DFT results

MnMoAs2Cl2 in Cm, +0.8% biaxial strain in the (001) plane / rev-vdW-DF2 / atomic volume 19.4 Å³ per atom
NbFe$_6$Ge$_6$ in #191, alternating spin-up and spin-down (0001) planes / r²SCAN+rVV10 / calculated bandgap energy 0.00 eV
MgY$_2$NiAg in #65, +3% (100) biaxial strain / PBEsol / energy relative to the unstrained structure 13.28 meV per atom / direction-averaged in-plane stress σ$_{ip}$ (positive for tension) 3.054 GPa
Ge2SbAlSe5 in P3m1, at 1 GPa / rev-vdW-DF2 / calculated bandgap energy 0.19 eV